| formula | space group | case | theory | Voronoi atomic spin population ρ [electrons] |
|---|---|---|---|---|
| monoclinic HfO2 | P21/c | Ta on Hf's site next to Zr on Hf's site, charge 0, spin 1/2, about C1 symmetry, nucleus: Hf with 7 O at 2.04 to 2.26 Å, 3.29 Å from the atom with the most spin | r2SCAN on HSE06 geometries | 0.001 |